Calculated properties

Within SevenNet-l3i5 (machine-learned potential), BaCa2As2 [Cmc2_1] is found to have a G_Hill of 17.30 GPa and a Young's modulus E in the Hill approximation of 44.46 GPa.

Within PBE0@PBE, Al2GaB3N3P3 [P31m] is found to have a computed lowest direct band-gap energy E_dir of 2.466 eV.

Au substituting for Mg (site 2 of 2) in high-temperature clinoenstatite (MgSiO3) [C2/c] (1 in 8) was studied in DFT (r2SCAN), where its lattice parameter a equals 10.18 Å, its b-axis length equals 8.935 Å, its cell parameter along the c axis equals 5.347 Å, its average bond length at the dopant site (6 nearest neighbors) equals 2.304 Å and its lattice volume change on a per-atom basis equals 4.364 %.

Sb on the Te site (Sb_Te) in PtSTe [P-3m1] (1 in 8) was studied in RPBE (remark: doubtful: it includes the strain energy of another functional's geometry), where its substitution energy E_sub equals 0.07 eV.